Computed values

We ran r²SCAN on α-SrSiO3 (+3.6% (001) biaxial strain) and found that its softest optical mode frequency at q = 0 (negative if unstable) is 82.25 1/cm, its average high-frequency dielectric constant is 2.591 and its orientationally averaged refractive index in the long-wavelength limit is 1.610. In the lab, unstrained SrSiO3 (C2/c) shows a refractive index of 1.599 (at 589 nm, least principal value).
When GaLiSSe (I212121) (-3% (010) biaxial strain) is calculated with PBEsol+D3, the softest optical mode frequency at q = 0 (negative if unstable) is 78.85 1/cm.
When MgLaCuGa2 (I-4m2) is calculated with MACE-MPA-0 (machine-learned potential), the softest optical mode frequency at q = 0 (negative if unstable) is 67.02 1/cm.
We ran PBEsol on AgYOS (R-3m) (at the lattice parameters of YAgOSe) and found that its softest optical mode frequency at q = 0 (negative if unstable) is 63.92 1/cm.
We ran r²SCAN on Al2InFe3 (P4/mmm) (remark: doubtful) and found that its softest optical mode frequency at q = 0 (negative if unstable) is 92.91 1/cm.
When Rb4AlGa3Si2Ge2 (Imm2) (+1.6% uniaxial strain along [001]) is calculated with PBEsol, the softest optical mode frequency at q = 0 (negative if unstable) is 44.47 1/cm.
We ran PET-MAD-S 1.6 (machine-learned potential) on MgCd4Se5 (R3m) and found that its softest optical mode frequency at q = 0 (negative if unstable) is 25.16 1/cm, its average lattice thermal conductivity at room temperature is 5.884 W m-1 K-1, its in-plane (⊥ c) lattice thermal conductivity at room temperature is 6.330 W m-1 K-1, its lattice thermal conductivity in the c direction at room temperature is 4.993 W m-1 K-1 and its directionally averaged lattice thermal conductivity at room temperature without isotope scattering is 6.035 W m-1 K-1.
We ran r²SCAN on NbAu3Te4 (P-43m) (-3% (110) biaxial strain) and found that its softest optical mode frequency at q = 0 (negative if unstable) is 33.00 1/cm, its average high-frequency dielectric constant is 10.33 and its orientationally averaged refractive index in the long-wavelength limit is 3.214.
We ran r²SCAN on CuZn3Te4 (P-43m) (-2% biaxial strain in the (110) plane) and found that its softest optical mode frequency at q = 0 (negative if unstable) is 56.50 1/cm.
When InPd3Mg3 (R-3m) is calculated with PBEsol, the softest optical mode frequency at q = 0 (negative if unstable) is 56.79 1/cm, the phonon-limited basal-plane resistivity at room temperature is 13.39 micro-ohm cm, the phonon-induced electrical resistivity in the c direction at room temperature is 11.08 micro-ohm cm, the λ_ep is 0.344 and the electron mean free path at room temperature is 12.25 nm.
When Cs2GeCl2I2 (I4/mmm) (at the lattice parameters of Cs2SnCl2I2) is calculated with r²SCAN, the softest optical mode frequency at q = 0 (negative if unstable) is -182.7 1/cm.
When La2S3 (R-3c) is calculated with PBEsol, the softest optical mode frequency at q = 0 (negative if unstable) is 67.67 1/cm, the average lattice thermal conductivity at room temperature is 2.754 W m-1 K-1, the in-plane (⊥ c) lattice thermal conductivity at room temperature is 2.869 W m-1 K-1, the lattice thermal conductivity in the c direction at room temperature is 2.522 W m-1 K-1 and the directionally averaged lattice thermal conductivity at room temperature without isotope scattering is 2.756 W m-1 K-1. As measured, La2S3 (phase not stated) has a thermal conductivity of 2.3 W/(m K) (293 K). As measured, La2S3 (γ, Th3P4-defect structure, I-43d) has a thermal conductivity of 2.3 W/(m K).
We ran r²SCAN on CuIn2Co (P4/mmm) (remark: not the ground state) and found that its softest optical mode frequency at q = 0 (negative if unstable) is 98.82 1/cm.
When ordered Al0.5In0.5N (P-4m2) is calculated with PBEsol+D4, the softest optical mode frequency at q = 0 (negative if unstable) is 202.4 1/cm.
When MgSiPSb (I212121) (at the lattice parameters of MgSiPAs) is calculated with r²SCAN, the softest optical mode frequency at q = 0 (negative if unstable) is 52.79 1/cm.
When SnCa2O4 (Pbam) (under biaxial strain of +3% in the (001) plane, other dimensions fixed) is calculated with rigid-ion Morse (force field), the softest optical mode frequency at q = 0 (negative if unstable) is 55.01 1/cm.